Computed values

Within HSE, the (100) surface of CaPt2Ga2 in #129 (d_slab = 4.1 Å) (remark: doubtful: it includes the strain energy of another functional's geometry) is found to have a surface energy of 1.03 J/m².
Within r2SCAN+D3(BJ)-ATM, the B_{C} defect (6-fold site) in CsC in #62 (1/16 substitution) is found to have a substitution energy of 2.24 eV.
Pd8As2P in C2/m was studied in PET-MAD-S 1.6 (machine-learned potential), where its bulk modulus equals 144 GPa.
Within r2SCAN+SOC, LaPdHg in P31m is found to have a density of states within about 0.4 eV of the Fermi level of 0.654 states/eV per atom.
Within r²SCAN, the C_{N} defect (site 1 of 2) in Mn2N in #162 (1/9 substitution) is found to have a substitution energy of 0.64 eV.
The Mo_{Te}^{0} defect (site 1 of 4) in TiMo3Te8 in #8 (relative to the pure elements, supercell of 24 atoms) was studied in DFT-LDA (remark: doubtful: it includes the strain energy of another functional's geometry), where its formation energy equals 3.87 eV.
Within r2SCAN+rVV10, the V_{Co}^{0} defect in NbCoP in #157 (cell size N_atoms = 27) is found to have a density of states within about 0.4 eV of the Fermi level of 0.733 states/eV per atom.
Within GGA-PBEsol, the Te_{Br} defect in a sheet of ScBr3 (1/24 substitution) is found to have an ionization potential of 6.30 eV.
A 2D sheet of AgSCO3F3 in #148 (1-layer-thick film) was studied in rev-vdW-DF2, where its ionization potential equals 6.92 eV.
The V_{Ga}^{0} defect (site 1 of 4) in MgIn2Ga9 in #123 (cell size N_atoms = 24) was studied in HSE12s, where its density of states within about 0.4 eV of the Fermi level equals 0.350 states/eV per atom.
The (001) surface of Pd4Cu3Sn2 in #12 (d_slab = 15.9 Å) was studied in HSE, where its work function equals 4.25 eV.
Within BEEF-vdW, Ag4Zn2Ga5 in #12 is found to have a computed band gap of 0.00 eV.
Within PET-OMAD-S (machine-learned potential), Sn3Ge2Si in #8 is found to have a bulk modulus of 53 GPa.
The H_{i}^{0} defect in AuSb2F12 in #2 (cell size N_atoms = 30) was studied in rVV10 (remark: doubtful: the average over energy may be far from the value at the Fermi level itself, and can even change the other way), where its density of states within about 0.4 eV of the Fermi level equals 0.220 states/eV per atom.
Within rev-vdW-DF2, Ag substituting for In (site 2 of 3) in La2RhIn8 in P4/mmm (12.5% Ag) (remark: doubtful: the average over energy may be far from the value at the Fermi level itself, and can even change the other way) is found to have a density of states within about 0.4 eV of the Fermi level of 0.447 states/eV per atom.
Within optPBE-vdW, the (110) surface of MgSc3Ru2 in #123 (d_slab = 6.8 Å) is found to have a work function of 4.03 eV.